First-principles data

orthorhombic V5Zn in Cmmm by r²SCAN -> states at the Fermi level 0.80 per eV per atom
YbCrSb3 in Pbcm by r²SCAN -> states at the Fermi level 0.44 per eV per atom
hexagonal LaFe3Ga2 in P6/mmm by r²SCAN -> states at the Fermi level 0.70 per eV per atom
quadruple perovskite DyCu3Mn4O12 by r2SCAN+U -> states at the Fermi level 0.14 per eV per atom